## CoNi3Cu2 (P4mm)
EAM (force field) results
G_VRH: 75.23 GPa
aggregate Young's modulus Y (VRH): 194.8 GPa
C11: 283.8 GPa
C12: 62.52 GPa
C13: 128.7 GPa
C33: 214.4 GPa

## MnS₂Se₂Y₂ (Imma, no. 74)
PET-OMat-S (machine-learned potential) results
bulk modulus K: 58 GPa

## Ag₂GeK₂Se₄ (010) surface (Fddd, no. 70), 13.7 Å thick film
HSE06 hybrid DFT results
valence band maximum below the vacuum level: 5.72 eV

## AcBiK₂Se₄ (P2/m, no. 10), barium substituting for actinium, 1 out of 4
DFT (PBEsol) results
substitution energy: 2.10 eV

## B1 lead selenide, palladium substituting for lead, 1 out of 16
DFT (PBEsol) results
calculated HOMO-LUMO energy gap ΔE_HL: 0.000 eV

## GdZnSn2 (P4/nmm)
DFT (PBEsol) results
magnetic moment per atom: 1.75 μ_B/atom

## TeO₃ (tellurium trioxide) (C2/m, no. 12), 2D form, 1L
HSE06+D3 results
calculated minimum vertical band gap: 4.812 eV
hole effective mass (harmonic mean over directions): 4.597 m_e

## LuOBr (lutetium oxybromide) (R3̄m, no. 166)
r²SCAN+D3(BJ) results
average electron effective mass: 1.31 m_e